First-principles data

intergranular diffusion of Cl along the Σ5 (210)[001] symmetrical tilt boundary in fcc Ir by GGA-PBEsol (remark: the same calculation in r2SCAN missed its lab check) -> ΔE for moving the solute from its most stable bulk Ir site to the segregation site (negative = downhill) -1.85 eV